With the RPA on formation and cohesion (on r²SCAN's orbitals), we obtain for WTa<sub>3</sub>C<sub>3</sub> (space group R3m) a formation energy by the RPA of -0.59 eV per atom and a cohesive energy by the RPA of 8.30 eV per atom.